We ran r²SCAN on ZrCuSiAs-type LaZnAsO (P4/nmm) and found that its cell volume per atom is 19 Å^3/atom.
When monoclinic CrCsCl4 (No. 15) is calculated with PBE, the cell volume per atom is 39 Å^3/atom.
We ran PBE on hexagonal NiLaP (No. 194) and found that its cell volume per atom is 19 Å^3/atom.
We ran r²SCAN on hexagonal BeNi3Ta3B2 (No. 189) and found that its cell volume per atom is 11 Å^3/atom.